Computed values

Intact adsorbed Ta(NMe2)5 on clean C54-TiSi₂(001) (coverage 0.64 per nm²) was studied in r2SCAN on r2SCAN+rVV10 geometries (remark: the thin slab distorts; the surface is metastable, as it has a lower form; at best metastable, as a reacted form is lower), where its work function (WF) of the surface with the adsorbed species equals 2.90 eV.
Intact adsorbed SnF4 on pristine copper (111) substrate (coverage 1.14 per nm²) was studied in r2SCAN on r2SCAN+rVV10 geometries (remark: partly dissociated, with a bond stretched by over 18%), where its work function (WF) of the surface with the adsorbed species equals 4.67 eV.